At the transition-state theory on r²SCAN-D4//PBE0-D3(BJ) level, the gas-phase reaction Ru(MeCp)(dmpd) + NH3 → Ru(dmpd)(NH2) + MeCpH (dmpd: 2,4-dimethylpentadienyl) (remark: not checked against measurements; the saddle lies below the separated products; the barrier from the reactants' complex may be much higher) shows a log10 of the effective first-order rate constant in s⁻¹ for 100 Pa of coreactant at 200 °C of -15.8, a log10 of the effective first-order rate constant in s⁻¹ for 100 Pa of coreactant at 300 °C of -12.7 and a log10 of the effective first-order rate constant in s⁻¹ for 100 Pa of coreactant at 400 °C of -10.6. According to LAK on r²SCAN geometries, an O atom (bonded to 3 In and 1 Zn; 3.59 Å from the defect) at interstitial H (charge -1; as H on metal; nearest metals Ga at 1.6 Å, Ga at 2.0 Å, Zn at 2.6 Å, Zn at 3.1 Å and In at 3.3 Å) in amorphous oxide with a metal composition of In:Ga:Zn = 2:1:3 (remark: such values missed their lab check; a learned potential made the glass; usually not the lowest form at this charge) has a ¹⁷O quadrupolar coupling constant C_Q of 3.85 MHz.